Computed values

Task: estimate the DFT-r2SCAN result for the neutral Cu interstitial (Cu_i) in tetragonal WO3 [#113] (32-atom cell).
Answer: maximum displacement of a host atom from its unrelaxed position 0.193 angstrom

Q: What does DFT-r2SCAN give for a neutral F monovacancy (V_F) in trigonal KNaTiF6 [#149] (27-atom cell)?
A: The maximum displacement of a host atom from its unrelaxed position is 0.339 angstrom.